LDA gives the (101) face of indium monotelluride-I (thickness t = 5.5 Å) (remark: doubtful: it includes the strain energy of another functional's geometry) a surface energy of 0.24 J/m². r²SCAN predicts that the (010) surface of PtNiGeSi [P21/m] (7.2 Å film) has a surface energy of 1.57 J/m². rev-vdW-DF2 predicts that the (11-20) face of SnZnAsSb [R3m] (thickness t = 6.4 Å) (remark: doubtful: it includes the strain energy of another functional's geometry) has a surface energy of 0.57 J/m². PW91 predicts that the (11-20) face of Si5C [P3m1] (thickness t = 5.4 Å) (remark: doubtful: it includes the strain energy of another functional's geometry) has a surface energy of 0.91 J/m². GGA-PBEsol gives the (101) surface of Bi2O2Se [I4/mmm] (7.4 Å film) a surface energy of 0.47 J/m². GGA-PBEsol gives the (110) face of stishovite (silica) [P42/mnm] (thickness t = 11.9 Å) a surface energy of 1.30 J/m². In the lab, SiO2 (phase not stated) shows a mean surface energy of 0.307 J/m² (silica). LDA gives the (010) face of costibite (cobalt antimony sulfide) (thickness t = 9.6 Å) (remark: doubtful: it includes the strain energy of another functional's geometry) a surface energy of 1.64 J/m². vdW-DF2 predicts that the (10-11) face of Al4Ag [R-3m] (thickness t = 7.5 Å) (remark: doubtful: it includes the strain energy of another functional's geometry) has a surface energy of 0.58 J/m². CHGNet 0.3.0 (machine-learned potential) predicts that the (001) face of anticotunnite cesium selenide (thickness t = 21.4 Å) has a surface energy of 0.06 J/m². PET-OMat-S (machine-learned potential) predicts that the (001) surface of C54 TiSi2 [Fddd] (6.4 Å film) has a surface energy of 1.73 J/m². r²SCAN predicts that the (10-10) face of nickeline (nickel arsenide) [P63/mmc] (thickness t = 9.4 Å) has a surface energy of 0.94 J/m². GGA-PBE predicts that the (010) face of TlAgTe [Pnma] (thickness t = 7.4 Å) has a surface energy of 0.19 J/m². PET-MAD-S 1.6 (machine-learned potential) predicts that the (010) face of GaIn2As2Sb [Imm2] (thickness t = 13.1 Å) has a surface energy of 0.58 J/m². SevenNet-0 (machine-learned potential) gives the (100) face of Ag2Pd [C2/m] (thickness t = 9.2 Å) a surface energy of 0.99 J/m². PET-MAD-S 1.6 (machine-learned potential) predicts that the (11-20) face of Ga2PAs [P3m1] (thickness t = 3.9 Å) has a surface energy of 0.57 J/m². r2SCAN+rVV10 gives the (001) face of rock-salt lead sulfide (thickness t = 15.1 Å) a surface energy of 0.39 J/m².